- ZnVF5 (C2/c), neutral F vacancy (site 2 of 3), 28-atom cell: hybrid DFT (HSE06) (remark: doubtful) calculated widest gap near the Fermi level 2.127 eV